First-principles data

| formula | symmetry | theory | remark | ΔE_mix vs. Ibam ZnGeO3 and Ibam ZnSnO3 [meV/atom] |
|---|---|---|---|---|
| GeO6SnZn2 | Ima2, #46 | rigid-ion Morse (force field) | doubtful: the cell and its end members may not have kept one structure | -2.260 |